Calculated properties

crystal	system	functional	shortest Si-Mo distance (adsorbate Si, surface Mo) [angstrom]	shortest H-Mo distance (adsorbate H, surface Mo) [angstrom]	longest Si-H bond length in the adsorbate [angstrom]
SiH3 adsorbed on Mo(110) precovered with 2.7 N(CH3)2 per nm²	1.12 nm² cell	rev-vdW-DF2	2.45	1.81	1.80